First-principles data

At the PBEsol level, NiRuW2 [Pmm2, No. 25] (uniaxial strain ε = +2% along [001]) (remark: doubtful: the average over energy may be far from the value at the Fermi level itself, and can even change the other way) shows a density of states within about 0.2 eV of the Fermi level of 0.933 states/eV per atom.

According to r2SCAN, Zr2Te [P63/mmc] has a density of states within about 0.2 eV of the Fermi level of 0.439 states/eV per atom.